Simulation summary

ThPtH (space group P21/m) by DFT (r2SCAN) → unscreened plasma energy of the conduction electrons 4.62 eV, smallest principal Drude plasma energy ħω_p 3.78 eV, lowest bulk plasmon energy 13.89 eV, solar absorptivity of the opaque material 50 %, daylight transmission at 10 nm thickness 30 %, spectral width of the hyperbolic regime 0.00 eV
ScMgAu (space group P63/mmc) by DFT (r2SCAN) → density of states at the Fermi level with spin-orbit coupling 0.53 per eV per atom